DFT results

| formula | space group | system | functional | surface energy γ [J m-2] |
|---|---|---|---|---|
| (101) RhAcSi3 surface | I4mm | - | DFT-r2SCAN | 1.40 |
| TiOBr2 | C2/m | (001) surface | r2SCAN+rVV10 | 0.13 |